Crystal & Symmetry & System & Theory & Result \\
\hline
CoC$_{4}$N$_{2}$H$_{4}$Br$_{2}$ & Cmmm, no. 65 & - & rVV10 & largest local magnetic moment (spin contribution) 0.860 Bohr magnetons \\
TFE & P2$_{1}$/c, no. 14 & under 2 GPa & G0W0+BSE & electron–hole binding energy of the lowest direct excitonic state 3.886 eV; lowest bright exciton energy 6.832 eV; n(589 nm) with excitonic effects 1.476 \\
Sn$_{4}$Zn$_{2}$S$_{3}$Se$_{3}$ & C2/m, no. 12 & - & PBEsol & ΔH$_{f}$ -0.41 eV per atom \\
CsBiS$_{2}$ & R3m, no. 160 & - & WC & volume 29.7 Å^3/atom \\